DFT results

1. Cd1 F12 Na6 (No. 148): DFT (r2SCAN) DOS(EF) 0.23 per eV per atom